## monoclinic HfNbS4 (P2/m, No. 10), two-dimensional crystal, 2 layers
PBE+D3(BJ) results
mean NN distance: 2.488 Å
thickness t measured between outermost atomic centres: 8.799 Å
average layer spacing d_avg: 5.756 Å

## orthorhombic PtPdSi2 (Pmn2_1, No. 31), substitutional germanium impurity at the silicon site (Ge_Si) (site 1 of 2), 1 in 16
optB88-vdW results
DOS near EF (about ±0.4 eV): 0.264 states/eV per atom

## orthorhombic ordered CoNiGe0.5Si1.5 (Amm2, No. 38)
DFT (PBEsol) results
cell length a: 3.297 Å
lattice parameter b: 5.878 Å
unit cell dimension c: 9.469 Å
D_calc: 7.097 g/cc
mean NN distance: 2.338 Å
average distance between Ni and its 6 nearest neighbours: 2.370 Å

## monoclinic SnSi2 (C2/m, No. 12), (100)-oriented surface, 18.5 Å film, hydrogen-capped
revPBE results
ionisation energy: 4.34 eV

## trigonal HfZrTiSe6 (P3m1, No. 156), substitutional niobium impurity at the zirconium site (Nb_Zr), 1 in 4
PET-OMAD-S (machine-learned potential) results
remark: doubtful: it includes the strain energy of another functional's geometry
ΔE_sub: 1.56 eV

## hexagonal Y2ScAlO6 (P-6m2, No. 187), (11-20)-oriented surface, 7.0 Å film
DFT (PBEsol) results
mean NN distance: 1.963 Å
separation of the film's two opposite outermost atomic planes: 5.414 Å
shortest interatomic distance d_min: 1.770 Å

## monoclinic PdCrO2 (C2/m, No. 12), neutral boron interstitial (B_i), 32-atom cell
HSE06 hybrid DFT results
total spin magnetic moment of the cell: 1.912 Bohr magnetons
largest single-site spin moment (m_max): 2.333 Bohr magnetons

## fcc Al, (001)-oriented surface, 10.0 Å film
DFT-LDA results
DOS near EF (about ±0.2 eV): 0.472 states/eV per atom

## monoclinic ordered CdS0.25Se0.75 (Cm, No. 8), (010)-oriented surface, 10.6 Å film
revPBE+D3(BJ) results
ionisation energy: 5.75 eV

## rhombohedral Ti2CO (R-3m, No. 166), (11-20)-oriented surface, 7.5 Å film
DFT (PBEsol) results
mean NN distance: 2.036 Å
separation of the film's two opposite outermost atomic planes: 6.080 Å
shortest interatomic distance d_min: 1.998 Å

## orthorhombic ZrGe2 (Cmcm, No. 63), (010)-oriented surface, 7.4 Å film
DFT (PBEsol) results
mean NN distance: 2.711 Å
separation of the film's two opposite outermost atomic planes: 5.413 Å
shortest interatomic distance d_min: 2.674 Å

## monoclinic ZrCS (C2/m, No. 12), (010)-oriented surface, 7.2 Å film
PET-OMat-S (machine-learned potential) results
surface energy σ: 1.13 J/m²